CsGeSbI6 (space group P-31m) | PET-OMAD-S+D3(BJ) (machine-learned potential) | formation energy -0.88 eV per atom
ZrNi3Ge4 (space group Pm) | optPBE-vdW (remark: doubtful: it includes the strain energy of another functional's geometry) | formation energy -0.22 eV per atom
InNbCN (space group P-6m2) | r2SCAN | formation energy 0.00 eV per atom
AuPdCo6In4 (space group P3m1) | PBEsol | formation energy 0.15 eV per atom
Lu2SnSe (space group R-3m) | r2SCAN | formation energy -1.26 eV per atom
HfClI3 (space group P6_3mc) | LDA (remark: doubtful: it includes the strain energy of another functional's geometry) | formation energy -1.32 eV per atom
Gd3Ag3Si2Ge (space group P-62m) | PET-OMat-S (machine-learned potential) | formation energy -0.59 eV per atom
CoPtPd2Si4 (space group Pm) | r2SCAN+rVV10 (remark: doubtful: it includes the strain energy of another functional's geometry) | formation energy -0.56 eV per atom